Relaxed structures from a DFT study of Pd on Al's site in Al2SbAs (P-4m2)

They can include metastable forms and reference structures, such as a clean host or a free molecule. Learned potentials proposed many of the starting structures, and made any amorphous part.

A periodic cell (Al23As12PdSb12, charge -3), relaxed in DD-RSH-CAM with forces of up to 0.10 eV/Å left:
48
Lattice="-4.1789 -8.3578 -5.9181 4.1789 -8.3578 5.9181 -8.3578 4.1789 5.9181" pbc="T T T"
Pd -4.216 -6.473 -4.06
As -6.376 -6.202 -2.95
As -2.095 -10.418 -2.948
Al -6.24 -8.251 -1.672
Al -1.975 -12.514 -1.58
Al -2.042 -8.29 -1.633
Al -6.35 -4.192 -1.593
Al -2.032 -4.246 -1.602
Sb -0.017 -16.666 0.019
Sb -4.139 -12.54 -0.018
Sb -8.309 -8.36 0.023
Sb 0.01 -8.447 0.042
Sb -4.158 -8.342 -0.027
Sb -4.179 -4.166 -0.044
Sb -8.404 -4.135 0.049
Sb -0.018 -12.828 0.097
Sb 0.028 -4.227 0.058
Al -0.017 -10.629 1.51
Al 0.038 -2.048 1.531
Al -4.206 -10.44 1.581
Al -8.364 -6.25 1.608
Al 0.028 -6.337 1.607
Al -4.177 -6.245 1.568
Al -4.139 -2.085 1.576
Al -8.361 -2.073 1.681
As -2.1 -10.456 2.938
As -2.049 -2.055 2.943
As -6.277 -10.456 2.983
As 2.031 -10.515 2.951
As -6.245 -6.26 2.958
As -2.088 -6.258 2.962
As 2.089 -6.298 3.001
As -10.401 -2.08 2.975
As -6.208 -2.086 2.968
Al -2.1 -8.367 4.32
Al 2.148 -8.434 4.325
Al -6.266 -4.179 4.334
Al -2.065 -4.14 4.316
Al -6.339 -12.576 4.351
Al -6.385 -8.351 4.367
Al -6.246 -0.002 4.352
Sb -4.209 -8.38 5.906
Sb 0.016 -8.341 5.902
Sb -4.162 -4.181 5.935
Al -4.232 -6.3 7.523
Al -0.033 -6.264 7.545
Al -4.195 -2.082 7.547
As -2.135 -6.294 8.864

A periodic cell (Al23As12PdSb12, charge +2, net moment 1 μB), relaxed in DD-RSH-CAM:
48
Lattice="-4.1789 -8.3578 -5.9181 4.1789 -8.3578 5.9181 -8.3578 4.1789 5.9181" pbc="T T T"
Sb -4.16 -8.185 -5.76
Pd -4.172 -6.257 -3.992
As -6.44 -6.274 -3.093
Al -6.272 -8.363 -1.686
Al -6.263 -4.194 -1.701
Al -2.089 -12.593 -1.551
Al -2.099 -8.358 -1.649
Al -2.105 -4.193 -1.646
Sb -4.197 -8.343 -0.066
Sb -4.202 -4.209 -0.053
Sb -8.33 -8.352 -0.025
Sb -8.323 -4.215 -0.019
Sb 0.032 -12.696 0.145
Al -4.203 -10.422 1.539
Al -8.184 -2.102 1.525
Al -4.158 -2.114 1.532
Al -8.332 -6.294 1.591
Al -4.196 -6.287 1.563
Al 0.002 -6.269 1.602
Al -0.01 -10.471 1.697
Al 0.036 -2.066 1.695
As -6.274 -10.429 2.937
As -2.144 -10.433 2.94
As -2.099 -6.268 2.915
As -10.263 -2.104 2.856
As -2.097 -2.109 2.932
As 2.097 -10.409 3.015
As -10.386 -6.308 3.001
As -6.269 -6.305 2.974
As -6.185 -2.101 2.974
Al -6.253 -12.463 4.334
Al -6.238 -8.401 4.341
Al -2.106 -8.339 4.274
Al -6.246 -4.202 4.299
Al -2.111 -4.191 4.28
Al -6.252 -0.001 4.31
Al 2.079 -8.296 4.373
Sb -0.043 -8.351 5.917
Sb -4.149 -8.333 5.937
Sb -8.356 -4.225 5.888
Sb -4.172 -4.176 5.917
Sb -0.033 -4.17 5.903
Sb -8.365 0.044 5.893
Al -4.222 -6.242 7.517
Al -0.204 -6.249 7.467
Al -4.179 -2.084 7.49
As -2.191 -6.231 8.948
As -6.26 -2.087 8.872

A periodic cell (Al23As12PdSb12, charge -1, net moment 2 μB), relaxed in DD-RSH-CAM:
48
Lattice="-4.1789 -8.3578 -5.9181 4.1789 -8.3578 5.9181 -8.3578 4.1789 5.9181" pbc="T T T"
Pd -4.171 -6.262 -4.028
As -6.431 -6.272 -3.047
Al -6.3 -8.313 -1.663
Al -6.312 -4.23 -1.668
Al -2.048 -12.545 -1.566
Al -2.048 -8.312 -1.637
Al -2.056 -4.231 -1.636
Sb -4.184 -8.342 -0.068
Sb -4.189 -4.198 -0.071
Sb -8.341 -8.361 0.012
Sb 0.01 -8.395 0.015
Sb -8.347 -4.171 -0.001
Sb 0.004 -4.146 0.017
Sb 0.002 -16.561 0.083
Sb 0.005 -12.684 0.076
Al -4.202 -10.431 1.546
Al -4.134 -2.106 1.538
Al -0.007 -10.52 1.596
Al -8.353 -6.261 1.595
Al -4.189 -6.269 1.552
Al 0.011 -6.269 1.588
Al -8.239 -2.091 1.595
Al 0.037 -2.017 1.593
As -2.12 -10.458 2.929
As -2.096 -6.267 2.929
As -10.28 -2.092 2.905
As -2.07 -2.082 2.932
As 2.067 -10.455 2.986
As -6.268 -10.442 2.955
As -10.426 -6.264 2.984
As -6.258 -6.281 2.96
As 2.084 -6.276 2.978
As -6.173 -2.092 2.96
Al -2.103 -8.365 4.286
Al -6.26 -4.184 4.315
Al -2.095 -4.169 4.292
Al -6.259 0 4.331
Al -6.304 -12.512 4.36
Al -6.3 -8.372 4.351
Al 2.123 -8.357 4.362
Sb -4.171 -8.361 5.912
Sb -0.022 -8.348 5.896
Sb -4.174 -4.179 5.921
Sb -0.012 -4.184 5.895
Al -4.231 -6.273 7.515
Al -0.138 -6.264 7.506
Al -4.191 -2.089 7.524
As -2.178 -6.257 8.908

A periodic cell (Al23As12PdSb12, charge +1, net moment 2 μB), relaxed in DD-RSH-CAM:
48
Lattice="-4.1789 -8.3578 -5.9181 4.1789 -8.3578 5.9181 -8.3578 4.1789 5.9181" pbc="T T T"
As -6.365 -6.265 -2.964
Al -2.105 -12.577 -1.607
Al -6.279 -8.357 -1.619
Al -2.094 -8.359 -1.599
Al -6.277 -4.183 -1.617
Al -2.096 -4.174 -1.595
Sb 0.006 -16.541 0.024
Sb -4.191 -8.347 -0.023
Sb -8.361 -4.182 0.007
Sb -4.191 -4.188 -0.012
Al -4.175 -10.442 1.552
Al -8.351 -6.274 1.591
Al -4.187 -6.274 1.584
Al -0.005 -6.27 1.584
Al -8.3 -2.087 1.582
Al -4.174 -2.095 1.571
Al -0.004 -10.541 1.658
Al 0.015 -1.997 1.661
Pd 0.007 -14.62 1.758
As -6.259 -10.446 2.919
As -2.09 -6.269 2.936
As -2.114 -10.454 2.955
As 2.102 -10.444 2.978
As -10.416 -6.272 2.983
As -6.274 -6.287 2.963
As -10.346 -2.088 2.975
As -6.237 -2.093 2.972
As -2.097 -2.085 2.952
Al -6.245 -12.499 4.297
Al -6.233 -8.395 4.3
Al -2.089 -8.353 4.296
Al 2.064 -8.327 4.314
Al -6.26 -4.194 4.309
Al -2.092 -4.182 4.296
Al -6.265 0.008 4.309
Sb -8.34 -8.527 5.934
Sb -4.162 -8.357 5.917
Sb -0.013 -8.355 5.916
Sb -8.352 -4.249 5.914
Sb -4.173 -4.183 5.905
Sb -0.008 -4.182 5.902
Sb -4.184 0.006 5.915
Sb -8.352 0.067 5.92
Al -4.197 -6.263 7.497
Al -0.072 -6.26 7.492
Al -4.177 -2.094 7.487
As -6.269 -2.095 8.844
As -2.133 -6.253 8.892

A periodic cell (Al23As12PdSb12, charge +1), relaxed in DD-RSH-CAM with forces of up to 0.18 eV/Å left:
48
Lattice="-4.1789 -8.3578 -5.9181 4.1789 -8.3578 5.9181 -8.3578 4.1789 5.9181" pbc="T T T"
Pd -4.171 -6.261 -3.955
As -6.465 -6.277 -3.125
Al -6.277 -8.346 -1.682
Al -2.083 -8.338 -1.658
Al -6.27 -4.214 -1.694
Al -2.091 -4.207 -1.65
Al -2.092 -12.598 -1.535
Sb -4.189 -8.34 -0.078
Sb -4.189 -4.212 -0.065
Sb -8.328 -8.349 -0.024
Sb -8.31 -4.21 -0.019
Sb 0.018 -16.536 0.144
Sb 0.019 -12.709 0.131
Al -4.194 -10.422 1.529
Al -8.153 -2.098 1.533
Al -4.14 -2.113 1.528
Al -8.34 -6.289 1.589
Al -4.2 -6.287 1.557
Al -0.008 -6.268 1.59
Al -0.012 -10.478 1.678
Al 0.038 -2.058 1.679
As -10.234 -2.099 2.819
As -6.264 -10.43 2.933
As -2.135 -10.444 2.938
As -2.105 -6.271 2.919
As -2.085 -2.103 2.933
As 2.08 -10.412 3.014
As -10.398 -6.307 3.006
As -6.274 -6.305 2.98
As -6.161 -2.095 2.971
Al -2.101 -8.348 4.287
Al -6.243 -4.195 4.309
Al -2.111 -4.188 4.289
Al -6.253 0.004 4.328
Al -6.257 -12.455 4.363
Al -6.25 -8.408 4.363
Al 2.082 -8.294 4.39
Sb -4.151 -8.334 5.924
Sb -0.044 -8.348 5.912
Sb -8.358 -4.222 5.885
Sb -4.176 -4.18 5.918
Sb -0.044 -4.177 5.901
Sb -8.367 0.041 5.896
Al -0.227 -6.252 7.486
Al -4.232 -6.247 7.52
Al -4.18 -2.083 7.486
As -6.27 -2.088 8.869
As -2.215 -6.224 8.957

A periodic cell (Al23As12PdSb12, net moment 3 μB), relaxed in DD-RSH-CAM:
48
Lattice="-4.1789 -8.3578 -5.9181 4.1789 -8.3578 5.9181 -8.3578 4.1789 5.9181" pbc="T T T"
As -6.339 -6.266 -2.961
Al -2.065 -12.546 -1.588
Al -6.277 -8.355 -1.627
Al -2.086 -8.355 -1.607
Al -6.281 -4.181 -1.627
Al -2.089 -4.186 -1.611
Sb 0.013 -12.614 0.044
Sb -4.187 -8.353 -0.022
Sb -8.364 -4.18 -0.004
Sb -4.188 -4.183 -0.025
Sb 0.009 -16.633 0.053
Al -0.002 -10.488 1.609
Al -4.19 -10.443 1.571
Al -8.356 -6.269 1.588
Al -4.182 -6.268 1.575
Al 0.01 -6.268 1.591
Al -8.326 -2.09 1.584
Al -4.171 -2.094 1.568
Al 0.015 -2.05 1.611
Pd -0.001 -14.62 1.731
As -2.106 -10.443 2.945
As -2.087 -6.268 2.94
As -2.09 -2.093 2.946
As -6.272 -10.446 2.95
As 2.091 -10.448 2.966
As -10.431 -6.27 2.969
As -6.267 -6.277 2.952
As -10.378 -2.095 2.969
As -6.243 -2.095 2.958
Al -6.283 -12.525 4.319
Al -6.278 -8.368 4.321
Al -2.094 -8.355 4.303
Al 2.11 -8.354 4.333
Al -6.266 -4.187 4.311
Al -2.09 -4.18 4.304
Al -6.267 0.001 4.311
Sb -4.177 -8.357 5.913
Sb -0.001 -8.356 5.904
Sb -8.354 -4.204 5.919
Sb -4.176 -4.178 5.912
Sb 0.003 -4.179 5.903
Sb -8.355 0.025 5.919
Sb -4.178 -0.001 5.916
Al -4.198 -6.268 7.503
Al -0.045 -6.266 7.494
Al -4.183 -2.09 7.508
As -2.117 -6.262 8.88
As -6.264 -2.093 8.881

A periodic cell (Al23As12PdSb12, net moment 1 μB), relaxed in DD-RSH-CAM:
48
Lattice="-4.1789 -8.3578 -5.9181 4.1789 -8.3578 5.9181 -8.3578 4.1789 5.9181" pbc="T T T"
Pd -4.165 -6.262 -4.069
As -6.423 -6.274 -3.044
Al -2.1 -12.577 -1.589
Al -6.299 -8.316 -1.64
Al -2.055 -8.314 -1.623
Al -6.299 -4.233 -1.644
Al -2.06 -4.222 -1.618
Sb -4.178 -8.326 -0.064
Sb -4.179 -4.208 -0.054
Sb -0.004 -16.494 0.036
Sb 0.004 -12.754 0.028
Sb -8.354 -8.349 0.009
Sb -8.347 -4.178 0.009
Sb 0.003 -4.107 0.017
Al -4.175 -10.428 1.524
Al -4.141 -2.109 1.548
Al -0.01 -10.562 1.647
Al -8.352 -6.268 1.597
Al -4.187 -6.274 1.571
Al -0.013 -6.27 1.575
Al -8.233 -2.09 1.599
Al 0.031 -1.976 1.648
As -2.122 -10.471 2.948
As -6.248 -10.443 2.91
As -2.095 -6.267 2.941
As 2.068 -6.275 2.931
As -10.276 -2.088 2.909
As -2.079 -2.072 2.947
As 2.077 -10.453 2.996
As -10.415 -6.266 2.999
As -6.267 -6.288 2.973
As -6.178 -2.089 2.972
Al -6.263 -12.485 4.331
Al -6.252 -8.401 4.324
Al -2.092 -8.365 4.293
Al 2.07 -8.327 4.334
Al -6.259 -4.187 4.318
Al -2.094 -4.169 4.299
Al -6.264 0.007 4.331
Sb -4.162 -8.361 5.917
Sb -0.026 -8.348 5.914
Sb -8.35 -4.256 5.925
Sb -4.176 -4.184 5.917
Sb -0.02 -4.192 5.902
Al -4.227 -6.268 7.51
Al -0.137 -6.262 7.518
Al -4.188 -2.089 7.498
As -2.185 -6.245 8.916
